Compound & Symmetry & Functional & Rigidity modulus [GPa] & Elastic modulus [GPa] \\
\hline
potassium orthostannate & P-1 & r2SCAN meta-GGA & 16 & 41 \\
SnAsTe₃ & R3m & r2SCAN meta-GGA & 11 & 30 \\
ZrTi2O6 & P1 & r²SCAN+U & 71 & 188 \\
PbSi₇ & P-43m & DFT (PBEsol) & 47 & 117 \\
Ba₄Mn₃O₁₀ & Cmce & r2SCAN meta-GGA & 57 & 146 \\
Sr8Bi5Br & I-4 & r²SCAN+rVV10 & 18 & 45 \\
Fe₄Ni₁₅As & P4/mmm & r2SCAN meta-GGA & 97 & 252 \\
CaMgPt₂P₂ & P-3m1 & r2SCAN meta-GGA & 22 & 61 \\
Sn₃WO₆ & C2/c & r²SCAN+rVV10 & 15 & 38 \\
NaCaPt₂Ge & Cc & r2SCAN meta-GGA & 37 & 96 \\
Rb₂ZrBr₆ & Fm-3m & r²SCAN+rVV10 & 9 & 23 \\
W₇Mo & R-3m & r2SCAN meta-GGA & 155 & 400 \\
ZrOsGe & P-62m & r2SCAN meta-GGA & 105 & 270 \\
Tl₂PbBi & P4mm & r2SCAN meta-GGA & 11 & 29 \\
La₂URu₂ & C2/c & r2SCAN meta-GGA & 22 & 59 \\
Tb(SeO3)I & Pnma & r²SCAN+rVV10 & 18 & 48 \\
BaAl₂Ge₂ & Pnma & r2SCAN meta-GGA & 39 & 95 \\
SrZrGe2O7 & P21/c & r2SCAN meta-GGA & 46 & 117 \\
MnIr₄ & I4/m & r2SCAN meta-GGA & 181 & 451 \\
KAlTe₂ & I4/mcm & r²SCAN+rVV10 & 16 & 39.2 \\
lanthanum stannate & P2₁/c & r2SCAN meta-GGA & 42 & 98 \\
GdCo₄B & P6/mmm & r2SCAN meta-GGA & 74 & 192 \\
BaNi4TlAs4 & Cmmm & r2SCAN meta-GGA & 21 & 57 \\
SrAl₂Sb₂O₇ & R-3 & r²SCAN+rVV10 & 31 & 80 \\
TiV₃ & Immm & r2SCAN meta-GGA & 52 & 136 \\
Gd₂LuNi₉ & R3m & r2SCAN meta-GGA & 61 & 161 \\
NdCo₂Ge₂ & I4/mmm & r2SCAN meta-GGA & 72 & 178 \\
HfV₂O₆ & Pbcn & r²SCAN+U & 99 & 260 \\
W₇Mo₂₄Fe & Fm-3m & r2SCAN meta-GGA & 129 & 336 \\
wurtz-stannite Ag₂CdSiS₄ & - & r2SCAN meta-GGA & 16 & 45 \\
Ta₅GaB₂ & I4/mcm & r2SCAN meta-GGA & 156 & 384 \\
NbSi & Cmcm & DFT (PBEsol) & 103 & 264 \\